Computed values

NbSnSe2S2 in P2/m / GGA-PBE (remark: doubtful: it includes the strain energy of another functional's geometry) / energy of mixing from NbSnS4 and NbSnSe4 in the P2/m structure -3.700 meV/atom